{"compound": "P-4m2 HgCdTe2(100) [zincblende (110)] on F-43m InP(110)", "method": "r2SCAN+rVV10 with HSE06 band edges", "Ev(film) - Ev(substrate) [eV]": 0.435, "Ec(film) - Ec(substrate) [eV]": -0.515}
{"compound": "I4/mmm Ba2SnO4(001) on P-43n Ag3PO4(100)", "method": "r2SCAN+rVV10", "work of interfacial separation [J m-2]": 0.926, "shortest distance across the interface [angstrom]": 2.19, "interfacial dipole energy [eV]": -2.31}
{"compound": "monolayer WSe₂ stacked on monolayer ZrNI", "method": "r2SCAN+rVV10 with HSE06 band edges", "remark": "this method failed a lab check: barrier for holes", "Ev(bottom layer) - Ev(top layer) [eV]": -0.150}
{"compound": "HfS₃(001)/ScAuSn(110) heterojunction", "method": "r2SCAN+rVV10 with HSE06 band edges", "Ev(film) - Ev(substrate) [eV]": -1.89, "Ec(film) - Ec(substrate) [eV]": -0.110}
{"compound": "TiS3", "space_group": "P21/m", "experimental value": "band gap = 1.3 eV", "method": "HSE06", "calculated band gap Eg [eV]": 1.08}
{"compound": "tetragonal V₅Si₃", "method": "r²SCAN", "bulk modulus [GPa]": 208}
{"compound": "(0 0 1)-oriented Co₆AlGe surface", "space_group": "P4/mmm", "method": "r²SCAN", "workfunction [eV]": 4.34}
{"compound": "F-43m ZnSe(111)A on P-3m1 Pr2O2Se(0001)", "method": "r2SCAN+rVV10 with HSE06 band edges", "remark": "4f levels left out", "Ev(film) - Ev(substrate) [eV]": 0.362, "Ec(film) - Ec(substrate) [eV]": -0.299}